Calculated properties

| Compound | Symmetry | System | Method | Result |
|---|---|---|---|---|
| ordered TiS$_{0.5}$Se$_{1.5}$ | Pm, No. 6 | uniaxial strain ε = -1.5% along [100] | r²SCAN+D3(BJ) | volume 20.9 Å³/atom |
| AgAsS | Pnma, No. 62 | - | PET-OMAD-S (machine-learned potential) | energy of formation -0.05 eV/atom |